DFT results

K2CdSiTe4 (space group I-42m, no. 121) (+2.4% shear strain between [110] and [001]) was studied in HSE06, where its computed band gap equals 1.8 eV.
In3Al5P6Bi2 (space group R3m, no. 160) was studied in PBEsol, where its density of states within about 0.4 eV of the Fermi level equals 0.165 states/eV per atom.
MgRh5 (space group P-62m) was studied in MACE-MPA-0 (machine-learned potential) (remark: without LO-TO splitting), where its top optical phonon equals 282 cm-1.
Fe3Si (space group Fm-3m) was studied in HISS (remark: doubtful; without LO-TO splitting), where its top optical phonon equals 313 cm-1.